ZnPt3Sr2 (R-3m, no. 166) / TM / V/N 20 Å3/atom
Pt6TiAl (P4/mmm, no. 123) / SevenNet-0 (machine-learned potential) / V/N 15 Å3/atom
Sc2InO (R-3m) / HISS / V/N 17 Å3/atom
AgMgCsS2 (Cmme, no. 67), ε_biax = -3% in the (010) plane / r²SCAN+D3(BJ)-ATM+SOC / V/N 26 Å3/atom